| Crystal | Symmetry | Case | Method | Phononic part of the thermal conductivity [W/(m K)] | Lattice thermal conductivity κl in the absence of isotopic disorder [W/(m K)] | Phonon thermal conductivity κph in grains of size 100 nm [W/(m K)] | Lattice thermal diffusivity αL [mm²/s] | Volumetric heat capacity at constant volume [MJ/(m³ K)] | Heat-capacity-weighted anharmonic phonon linewidth as a percentage of frequency |
|---|---|---|---|---|---|---|---|---|---|
| NiZrTeO6 | No. 163 | calculated at 300 K | r²SCAN+U | 4.4 | 4.5 | 3.2 | 1.7 | 2.63 | 2.2 |